Calculated properties

Crystal & Case & Functional & Remark & Average magnitude of the ⁷¹Ga quadrupole coupling constant C_Q over all Ga atoms [MHz] & Average absolute nuclear quadrupole coupling constant (C_Q) of ⁷¹Ga for the 18 sites with 4-fold oxygen coordination [MHz] & Average absolute nuclear quadrupole coupling constant (C_Q) of ⁷¹Ga for the 10 sites with 5-fold oxygen coordination [MHz] \\
\hline
amorphous In-Ga-Zn oxide (In:Ga:Zn = 2:2:1) & 28 Ga atoms, defect-free, quenched sample 3 & r2SCAN with semicore states & such values missed their lab check; a learned potential made the glass & 18.6 & 19.6 & 16.8 \\